Simulation summary

[HSE06+D3] triclinic C9H8BrNS in P-1, no. 2, at 0.5 GPa (remark: doubtful: the cells may differ in a second way, such as a distortion that only some of them made, so their differences needn't come from the stated change): calculated energy band gap = 2.97 eV
[GGA-PBEsol] rhombohedral Pb4SnSe3Te2 in R3m, no. 160, +1.5% biaxial strain in the (11-20) plane (remark: doubtful: the gap is so narrow that the bands may be crossed or inverted): calculated energy band gap = 0.10 eV
[HSE] monoclinic Cd6S2Se3Te in Cm, no. 8: calculated energy band gap = 1.24 eV
[GGA-PBEsol] trigonal HgPbSe in P3m1, no. 156: calculated energy band gap = 0.00 eV
[LC-ωPBE] 6H-Ba4Ta2O9 in P6_3/m, no. 176, at 12 GPa: calculated energy band gap = 11.25 eV
[HSE] orthorhombic SrCaAsN in Cmcm, no. 63, on the lattice of SrCaAuN: calculated energy band gap = 0.00 eV
[HSE] monoclinic InGa6P4Sb3 in Cm, no. 8, +1% uniaxial strain along [010]: calculated energy band gap = 0.80 eV
[DFT-LDA] trigonal HfZr3Se6Te2 in P3m1, no. 156, at 1.5 GPa: calculated energy band gap = 0.00 eV
[HSE06+D3(BJ)] orthorhombic TaNb2MoS8 in Pmm2, no. 25: calculated energy band gap = 0.00 eV
[DD-PBE0] C5FeO5 in C2/c, at 0.5 GPa: calculated energy band gap = 6.70 eV
[DD-RSH-CAM] tetragonal RbKH2I4 in I422, no. 97, I422 order with 100% unlike pairs: calculated energy band gap = 5.89 eV
[HSE] BaNiGa2 in Cmcm, +3.38% shear strain between [001] and [010]: calculated energy band gap = 0.00 eV
[HSE] trigonal CaSnTeO6 in P312, no. 149, +1% uniaxial strain along [1-100]: calculated energy band gap = 4.60 eV
[r²SCAN] monoclinic Ge8S5SeTe2 in P2/m, no. 10: calculated energy band gap = 0.00 eV
[HSE] monoclinic Be2Si2P3Sb in C2, no. 5, on the lattice of Be2Si2P3As: calculated energy band gap = 1.18 eV
[rev-vdW-DF2] anorpiment (arsenic(III) sulfide), at 2 GPa: calculated energy band gap = 1.32 eV; vs measured: As2S3 (amorphous) at ambient pressure: optical gap = 2.41 eV (295 K, Tauc plot)
[GGA-PBEsol] tetragonal Y2OsPt3Si4 in P-4m2, no. 115, -2.4% biaxial strain in the (001) plane: calculated energy band gap = 0.00 eV
[HISS] monoclinic Ni4Ag3In3 in P2/m, no. 10: calculated energy band gap = 0.00 eV
[HSE06+D3(BJ)] triclinic C52H46O4 in P-1, no. 2: calculated energy band gap = 2.61 eV
[HSE06@PBE] trigonal Ga4Se3S in P3m1, no. 156: calculated energy band gap = 1.84 eV
[r²SCAN+D3(BJ)] C4H12F4O2Se2Sn2 in P-1, -1.2% uniaxial strain along [100]: calculated energy band gap = 4.00 eV
[BEEF-vdW] Pd2CoNiSb8 in P-1, +1.5% biaxial strain in the (001) plane: calculated energy band gap = 0.00 eV
[OFR2] monoclinic SnGeSi4C4 in Cm, no. 8, at 12 GPa: calculated energy band gap = 0.00 eV
[sX-LDA] SrMg2Ir4Si4 in I-42m: calculated energy band gap = 0.00 eV